DFT results

## Ba₃Cu₂Ga (Cmcm)
r2SCAN meta-GGA results
energy of formation: -0.12 eV per atom